Calculations on B_Ga in ordered Ga₀.₈₇₅Al₀.₁₂₅As (No. 216) (an ordered alloy, on the 4a site with 4 As neighbours at a mean 2.46 Å, with the pure elements as reservoirs) with r2SCAN with HSE06 band edges (remark: not checked against measurements) yield a formation energy with Fermi level in mid gap of 1.73 eV and a most stable charge with Fermi level in mid gap of 0.00 e.